DFT results

Q: What does DFT-r2SCAN give for an O atom (bonded to 2 In and 1 Ga; 2.92 Å from the defect) at interstitial H (charge -1; as a hydroxyl; nearest metals Ga at 2.4 Å, Ga at 2.5 Å, Ga at 2.5 Å, In at 2.9 Å and Ga at 3.2 Å) in amorphous In-Ga oxide (In:Ga = 1:2) (remark: such values missed their lab check; a learned potential made the glass; metals trap two of the electrons, and in HSE06 such forms are almost never as stable as charge +1)?
A: The C_Q (e²qQ/h) of ¹⁷O is -4.56 MHz and the η_Q is 0.86.

Q: What does HSE06 on r2SCAN geometries give for an O atom (bonded to 4 In; 2.93 Å from the defect) at an O vacancy holding one H (charge -1; as H on metal; the missing O was bonded to 3 In; nearest metals In at 1.7 Å, In at 2.3 Å, In at 2.5 Å, In at 3.0 Å and In at 3.0 Å) in indium zinc oxide (amorphous, 2 In per 1 Zn) (remark: such values missed their lab check; a learned potential made the glass; the structure isn't a minimum in HSE06; it may ionize in a larger cell; metals trap two of the electrons, and in HSE06 such forms are almost never as stable as charge +1)?
A: The C_Q (e²qQ/h) of ¹⁷O is -2.96 MHz.